DFT results

Crystal & Case & Theory & Wiberg bond order between the central Zr and the leaving O & Intrinsic atomic orbital (IAO) charge of the departing oxygen [e] \\
\hline
INT2 for Zr–O cleavage by H$_{2}$SO$_{4}$ in the ZrO$_{2}$ cluster model Zr(OH)$_{3}$-OZr(OH)$_{3}$ in aqueous solution & 3 further explicit waters, etchant at 1 mol/L, its parts already together, a path on which the metal first binds the new group; at this point: with the bond whole and a new group other than water on the metal & ωB97M-V/SMD//B3LYP-D4 & 0.49 & -0.82 \\